crystal & space group & method & remark & result \\
\hline
SrGeS$_{3}$ & P2$_{1}$/c & HSE06 with spin-orbit coupling where it matters, over all directions & - & electron effective mass 0.81 m0 \\
tetragonal MoO$_{2}$(001)/tetragonal BAsO$_{4}$(100) & - & r2SCAN+rVV10 & this method failed a lab check: work of separation & work of separation W$_{sep}$ 2.01 J/m² \\
I4/mcm CuAl2(211) on P63/mmc InGaO3(0001) & - & r2SCAN+rVV10 & this method failed a lab check: work of separation & work of separation W$_{sep}$ 2.33 J/m² \\
Sb$_{2}$Te$_{3}$/HfSSe bilayer & - & r2SCAN+rVV10 & - & interlayer adhesion energy 14.5 meV/Å²; interlayer separation 3.49 angstrom; interlayer dipole step -0.149 eV \\
MoSeTe/Mo$_{x}$W$_{1-x}$Se$_{2}$ (x = 0.5) bilayer & - & r2SCAN+rVV10 & - & interlayer adhesion energy 17.5 meV/Å²; interlayer separation 3.74 angstrom; interlayer dipole step -0.0828 eV \\
Ru on AlP(110) & - & r2SCAN with HSE06 band edges & this method failed a lab check: a barrier's change between two contacts on one III–V crystal; this method failed a lab check: a barrier's change between two nitrides or other such compounds on Si or Ge & Schottky barrier to the conduction band 0.600 eV; Schottky barrier to the valence band 1.66 eV \\
tetragonal TaRu(111)/orthorhombic HfSi(001) & - & r2SCAN+rVV10 & - & work of separation W$_{sep}$ 3.84 J/m²; shortest interatomic distance across the interface 2.35 angstrom; work function difference (TaRu minus HfSi) 0.816 eV \\
I4/mmm TiAl3(101) on R-3 Zn2SiO4(11-20) & - & r2SCAN+rVV10 & this method failed a lab check: work of separation & work of separation W$_{sep}$ 2.23 J/m² \\
RuAl(110) on Al2O3(11−20) (corundum structure) & - & r2SCAN+rVV10 with HSE06 band edges & - & Schottky barrier to the conduction band 3.39 eV \\
orthorhombic ScSi(010)/rhombohedral MoB$_{2}$(10$\bar{1}$4), lattice match 2 & - & r2SCAN+rVV10 & - & work of separation W$_{sep}$ 2.52 J/m²; shortest interatomic distance across the interface 2.28 angstrom; work function difference (ScSi minus MoB$_{2}$) -2.05 eV \\
cubic Sc$_{3}$InN(100)/tetragonal Ba$_{3}$SiO$_{5}$(001) & - & r2SCAN+rVV10 & this method failed a lab check: work of separation & work of separation W$_{sep}$ 1.10 J/m² \\
Ge(111) covered by Ni$_{3}$Si & - & r2SCAN & - & specific interface energy γ$_{i}$ 0.837 J/m² \\
hexagonal NbGe$_{2}$(0001)/orthorhombic SiSe$_{2}$(010) & - & r2SCAN+rVV10 & this method failed a lab check: work of separation & work of separation W$_{sep}$ 0.798 J/m² \\
Ge$_{1-x}$Sn$_{x}$ (x = 0.125)–Si$_{1-x}$Ge$_{x}$ (x = 0.71875) heterointerface, coherently strained to (001)-oriented Si$_{0.5}$Ge$_{0.5}$ & - & HSE06 with spin–orbit coupling & - & band offset CBM(Si$_{0.28125}$Ge$_{0.71875}$) − CBM(Ge$_{0.875}$Sn$_{0.125}$) 0.0273 eV; band offset VBM(Ge$_{0.875}$Sn$_{0.125}$) − VBM(Si$_{0.28125}$Ge$_{0.71875}$) 0.549 eV; calculated band gap of Si$_{0.28125}$Ge$_{0.71875}$ 0.870 eV \\
cubic Sc$_{3}$InN(100)/orthorhombic SrCaSn(100) & - & r2SCAN+rVV10 & - & shortest interatomic distance across the interface 2.58 angstrom; dipole potential step across the interface 1.66 eV \\
orthorhombic RuAl$_{2}$(001)/rhombohedral BaGeF$_{6}$(11$\bar{2}$0) & - & r2SCAN+rVV10 & - & work of separation W$_{sep}$ 0.410 J/m²; shortest interatomic distance across the interface 2.39 angstrom; dipole potential step across the interface 0.467 eV \\